Simulation summary

crystal; symmetry; theory; remark; formation energy [eV per atom]
monoclinic Sn₅GeSe₆; C2/m, #12; AM05; doubtful: it includes the strain energy of another functional's geometry; -0.39
tetragonal CsPbBr₃; I4/mcm, #140; DFT-r2SCAN; -; -1.61
rhombohedral ScYAsSb; R3m, #160; r2SCAN+D3(BJ); -; -1.49
tetragonal SrRh₄P₃; P4/mmm, #123; MACE-MPA-0 (machine-learned potential); -; -0.88
orthorhombic BaAgAlGa₂; Imm2, #44; vdW-DF; doubtful: it includes the strain energy of another functional's geometry; -0.38
trigonal Li₇Ni₂; P-31m, #162; BEEF-vdW; -; 0.04
orthorhombic Nb₂PtAg₃; Pmm2, #25; vdW-DF-cx; doubtful: it includes the strain energy of another functional's geometry; -0.01
hexagonal U₂NiZnSn₂; P-6m2, #187; PET-OMat-S (machine-learned potential); -; -0.11
tetragonal Be₂SnPbAs₄; I-4, #82; DFT-HSE06; doubtful: it includes the strain energy of another functional's geometry; -0.18
tetragonal LiAgAlInS₄; I-4, #82; DFT-HSE06; -; -1.00
tetragonal SnAsO₄; I-4m2, #119; MACE-MPA-0 (machine-learned potential); -; -1.39
PbBiSe2F; P4/nmm; DFT-HSE06; -; -1.02